Crystal	Symmetry	Case	Theory	Remark	Result
InNi$_4$U	F$\bar{4}$3m	$\mathrm{Ge_{In}}$ defect, 1 in 4	LDA+SOC	doubtful	net magnetic moment of the simulation cell (spin only) 0.644 μB
delafossite CuYO$_2$	R$\bar{3}$m	$\mathrm{Nb_{Cu}}$ defect, 25% Nb	DD-RSH-CAM	-	net magnetic moment of the simulation cell (spin only) 2 μB
monoclinic Ag2KRb3P2	Pm	neutral missing potassium atom, 32-atom host supercell	PBEsol	-	net magnetic moment of the simulation cell (spin only) 1 μB; largest local magnetic moment (spin contribution) 0.086 μB
Fe$_2$RbTe$_3$	Cmcm	neutral $\mathrm{V_{Fe}}$ defect, 24-atom cell	HSE06	-	net magnetic moment of the simulation cell (spin only) 4 μB; largest local magnetic moment (spin contribution) 3.467 μB